{"compound": "titanium monosilicide (TiSi)", "space_group": "Pnma", "system": "(101) facet, outer planes as cut: Si/TiSi/Ti/Ti at depths of 0.0/0.4/1.4/1.8 Å, axes: 6.5 × 3.6 × 5.0 Å", "method": "optB88-vdW//rev-vdW-DF2", "remark": "not checked against measurements", "surface energy γ [J m-2]": 2.39}
{"compound": "4H-silicon carbide", "system": "F-vacancy pair (FC–VSi), in its lowest form at each charge", "method": "HSE", "remark": "not checked against measurements", "variation in defect formation energy with Fermi level at the top of the valence band, charge state +1, isotropic volume change of -1.5% [meV]": 60, "variation in defect formation energy with Fermi level at the top of the valence band, charge state +1, isotropic volume change of +1.5% [meV]": -75, "change in defect formation energy at -2% biaxial strain in the (001) plane for charge state +1, with the Fermi level at the VBM [meV]": 133, "change in defect formation energy at +2% biaxial strain in the (001) plane for charge state +1, with the Fermi level at the VBM [meV]": -110, "change in defect formation energy at -1% strain under uniaxial stress along [100] for charge state +1, most favorable orientation, Fermi level at the VBM [meV]": 43, "change in defect formation energy at +1% strain under uniaxial stress along [100] for charge state +1, most favorable orientation, Fermi level at the VBM [meV]": -16}
{"compound": "nickel monoaluminide (NiAl)", "space_group": "Pm-3m", "system": "Ag-on-Ni substitution (AgNi)", "method": "RPBE + defect scattering theory", "remark": "not checked against measurements; may not be converged with the cell's size", "residual resistivity per atomic percent in the dilute limit [μΩ cm per at.%]": 0.707}
{"compound": "Pd single atom on pristine 1T-phase HfSe2 monolayer, free-standing", "method": "RPBE on r2SCAN+rVV10 geometries", "remark": "the same calculation in r2SCAN+rVV10 missed its lab check", "−ΔE_ads at the most stable site, relative to the free atom [eV]": 2.47}
{"compound": "gaseous HfBr3", "system": "name: hafnium tribromide", "method": "ωB97X-D3(BJ)", "Hirshfeld charge on Hf [e]": 0.48, "Hirshfeld charge on each Br atom [e]": -0.16, "Hirshfeld spin population on the Hf atom": 0.95, "spin population (Hirshfeld) of each bromine atom": 0.02}
{"compound": "amorphous In-Ga-Zn oxide (In:Ga:Zn = 4:1:1)", "system": "In atom (bonded to 4 O; to 5 O without the defect; 2.16 Å from the defect) at an O vacancy (charge +2; the missing O was bonded to 4 In; nearest metals In at 2.2 Å, In at 2.2 Å, In at 2.7 Å, In at 3.4 Å and In at 3.7 Å)", "method": "r²SCAN", "remark": "not checked against measurements; a learned potential made the glass; includes a lasting rearrangement of the glass; without the cell's charged background, about 0.2 eV higher per unit of positive charge; with the core hole its sign may differ", "initial-state In 1s core-level shift (CLS) from the mean In binding energy in the defect-free film [eV]": 0.29, "In 1s binding energy shift without final-state effects, relative to the same atom in the absence of the defect [eV]": 0.23}
{"compound": "polar o-ZrO2 with 3.12% of the cations replaced by Sr and 1.56% of the O sites left vacant as compensation", "system": "(001) film at +3% biaxial strain, one quasi-random Zr31SrO63 cell", "method": "r2SCAN+rVV10", "remark": "not checked against measurements", "a [Å]": 5.440, "lattice parameter b [Å]": 5.218, "lattice constant c [Å]": 5.024}
{"compound": "β-Si3N4(0001) surface with 6.0 NH2 and 6.0 NH groups per nm²", "system": "Si atom (in ClHSi; bonded to H and Cl, and to 2 N of the surface) of the adsorbed product of the step N-H* + N-SiHCl2* → (N)2SiHCl* + HCl (earlier: SiHCl3 binds at N-H and loses Cl as HCl), coverage 0.67 per nm²", "method": "HSE06 ΔSCF on r2SCAN+rVV10 geometries", "remark": "not checked against measurements; the product may have lower forms", "Si 2p3/2 XPS chemical shift with respect to Si bound to H and 3 Cl in gas-phase SiHCl3 [eV]": -4.10}
{"compound": "single Mo adatom on one layer of pseudomorphic Co on Rh(111)", "method": "r2SCAN+rVV10", "remark": "not checked against measurements; a lower route may have been missed; the adatom is metastable, as it's lower once it enters or rearranges the surface; it's partly embedded in the top layer; the added element's arrangement is assumed", "lowest hopping diffusion barrier [eV]": 0.768, "E_a for exchange with a surface atom [eV]": 0.488}
{"compound": "gaseous Ir(cyclo[C(CHCH3)CHCHCHCH])(cod)", "system": "cod: 1,5-cyclooctadiene", "method": "ωB97X-D3(BJ)", "total dipole moment [D]": 0.73}
{"compound": "InF5(H2O)²⁻ ion in water solution", "system": "octahedral, singlet", "method": "ωB97M-V/SMD//B3LYP-D4 with 12 explicit outer waters", "sum of IAO charges on the outer-shell water molecules [e]": -0.39}
{"compound": "gallium arsenide (GaAs)", "system": "arsenic–gallium divacancy (VAs–VGa), charge +1, spin 1/2, about Cs symmetry, nucleus: As with 3 Ga at 2.45 Å, with the most spin", "method": "DD-PBE0 on HSE06 geometries", "remark": "sensitive to the k-mesh; rough, as it's sensitive to the k-mesh", "arsenic-75 quadrupolar coupling constant C_Q [MHz]": 57.6}